First-principles data

## amorphous ZrF$_{4}$, reaction Zr(NMe2)4* → Zr vacancy + Zr(NMe2)4(g) at a top Zr atom (originally bonded to 6 F), 1.39 nm² supercell
RPBE//r2SCAN+rVV10 results
remark: not checked against measurements; a state may be metastable; one site of one small amorphous model
desorption energy of the etch product: 0.44 eV

## (01-12) surface of α-AlF$_{3}$ at its pentacoordinate site, reaction Al(CH3COO)* + 2 F* → Al vacancy + AlF2(CH3COO)(g) at a top Al atom (originally bonded to 5 F), 1.92 nm² supercell
RPBE//r2SCAN+rVV10 results
remark: not checked against measurements
desorption energy of the etch product: 3.50 eV

## (01-12) InF$_{3}$ surface, reaction In(CH3CN)* + 3 F* → In vacancy + InF3(CH3CN)(g) at a top In atom (originally bonded to 6 F), 1.17 nm² supercell
HSE06-D3(BJ)//r2SCAN+rVV10 results
remark: not checked against measurements
desorption energy of the etch product: 4.56 eV

## (10-14) MnCl$_{2}$ surface, reaction Mn(PF3)* + 2 Cl* → Mn vacancy + MnCl2(PF3)(g) at a top Mn atom (originally bonded to 5 Cl), 1.58 nm² supercell
rev-vdW-DF2//r2SCAN+rVV10 results
remark: not checked against measurements
desorption energy of the etch product: 2.39 eV

## fluorine-terminated m-ZrO$_{2}$(-111) with a F surface density of 18.0 nm⁻², reaction Zr(CH3COO)2* + 2 F* → Zr vacancy + ZrF2(CH3COO)2(g) at a top Zr atom (originally bonded to 6 F; already out on the surface, 6.4 Å from its lattice site), on a reconstructed surface, cell area 1.33 nm²
ωB97M-V//r2SCAN+rVV10 results
remark: not checked against measurements; the surface has many rebuilt forms, and lower ones may exist; the surface is metastable, as it has a lower form
desorption energy of the etch product: 3.91 eV

## bare MgO(100) surface, reaction MgCl2(CH3CN)2* + 2 H* (on O) → Mg vacancy holding 2 H + MgCl2(CH3CN)2(g) at a top Mg atom (originally bonded to 5 O), 1.41 nm² supercell
RPBE//r2SCAN+rVV10 results
remark: not checked against measurements; a state may be metastable
desorption energy of the etch product: 0.53 eV

## (0001) surface of fluorinated α-Al$_{2}$O$_{3}$, 10.2 F atoms/nm², reaction Al(NMe3)* + 3 F* → Al vacancy + AlF3(NMe3)(g) at a top Al atom (originally bonded to 3 F and 3 O), on a reconstructed surface, cell area 1.37 nm²
r2SCAN+rVV10 results
remark: not checked against measurements; a state may be metastable; the surface has many rebuilt forms, and lower ones may exist
desorption energy of the etch product: 4.50 eV

## GaF3(01-12) at its sixfold site, reaction Ga(HCOO)3* → Ga vacancy + Ga(HCOO)3(g) at a top Ga atom (originally bonded to 6 F), 2.01 nm² cell
r2SCAN+rVV10 results
remark: not checked against measurements; a state may be metastable
desorption energy of the etch product: 5.55 eV

## surface-fluorinated bixbyite In$_{2}$O$_{3}$(111) (F coverage: 3.4 atoms/nm²), reaction In(PEt3)* + 3 F* → In vacancy + InF3(PEt3)(g) at a top In atom (originally bonded to 3 O and 3 F), 1.78 nm² supercell
rev-vdW-DF2//r2SCAN+rVV10 results
remark: not checked against measurements; a state may be metastable
desorption energy of the etch product: 4.92 eV